r²SCAN gives amorphous SiO2/largely crystalline HfO2 with an oxide layer of 50% Lu and 50% Yb (remark: a learned potential made the glass) a ΔVth of -0.288 V, an extra thickness of 2.426 Å and a per-cation energy referenced to the corresponding crystalline oxide of 0.144 eV.
r2SCAN+rVV10 predicts that TiSi2(001) (Fddd) grown on orthorhombic Pd3B(010) has a W_sep of 3.54 J m-2, a shortest distance across the interface of 2.36 Å and a work function difference (TiSi2 minus Pd3B) of -0.75 eV.
r2SCAN+rVV10 gives I-42d CuGaSe2(110) on F-43m AlP(110) a W_sep of 1.70 J m-2, a minimum film–substrate interatomic distance of 2.21 Å and a potential step due to the interface dipole of -0.03 eV.
r2SCAN+rVV10 predicts that L12 NbRh3(100) grown on cubic TiC(100) has a W_sep of 3.81 J m-2, a shortest distance across the interface of 2.06 Å and a work function difference (NbRh3 minus TiC) of 0.28 eV.
r2SCAN+rVV10 gives the ilmenite-structured MgTiO3(10−14)/Pt(111) interface an interlayer distance at the interface of 1.85 Å.
r2SCAN+rVV10 gives rutile RuO2(110) grown on cubic InSb(110) (remark: this method failed a lab check: work of separation) a W_sep of 1.25 J m-2.
r2SCAN+rVV10 predicts that orthorhombic Pd3Te2(010) grown on cubic BaSnO3(110) (remark: this method failed a lab check: work of separation) has a W_sep of 0.97 J m-2.
r2SCAN+rVV10 predicts that a tetragonal CdSnP2(110)/cubic ZnSe(110) stack (remark: not checked against measurements) has a valence band step from ZnSe to CdSnP2 of 0.48 eV and a conduction band step from ZnSe to CdSnP2 of -0.46 eV.
r2SCAN+rVV10 gives a tetragonal AlInAs2(112) [zincblende (110)]/cubic CdSe(110) stack, lattice match 2 (remark: not checked against measurements) a valence band step from CdSe to AlInAs2 of 0.55 eV and a conduction band step from CdSe to AlInAs2 of 0.76 eV.
r2SCAN+rVV10 predicts that F-43m InP(110) on P-4m2 AlGaAs2(100) [zincblende (110)] has a W_sep of 1.93 J m-2, a shortest distance across the interface of 2.35 Å and an interfacial dipole shift of -0.06 eV.
HSE predicts that a tetragonal AgAlSe2(101)/tetragonal CdGeAs2(101) stack, lattice match 2 (remark: this method missed its lab check) has a valence band step from CdGeAs2 to AgAlSe2 of -1.50 eV and a conduction band step from CdGeAs2 to AgAlSe2 of 0.35 eV.
r2SCAN+rVV10 gives orthorhombic Cu2SnTe3(010) grown on tetragonal PrSF(001) a shortest distance across the interface of 2.21 Å and an interfacial dipole shift of -0.23 eV.
r2SCAN+rVV10 gives the TaN-ended ε-Fe2N-structured Ta2N(−12−11)/Na(110) interface a W_sep of 1.12 J m-2, an effective work of adhesion min(W_sep, 2γ_metal) of 0.53 J m-2, an angle of contact of 0 ° and an interlayer distance at the interface of 2.62 Å.
r2SCAN with hybrid band edges predicts that the 4H-SiC/amorphous Ge0.8Ta0.2O2.1 interface (remark: a learned potential made the glass) has a valence band offset (barrier for holes from 4H-SiC into Ge0.8Ta0.2O2.1) of 3.143 eV.
r2SCAN+rVV10 gives MAX-phase Ti2GaN(0001) grown on hexagonal CdS(10-10) (remark: this method failed a lab check: work of separation) a W_sep of 2.63 J m-2.
r2SCAN+rVV10 with HSE06 band edges gives an orthorhombic MgSiN2(010)/trigonal GaPO4(10-10) stack a valence band step from GaPO4 to MgSiN2 of 4.38 eV and a conduction band step from GaPO4 to MgSiN2 of 3.25 eV.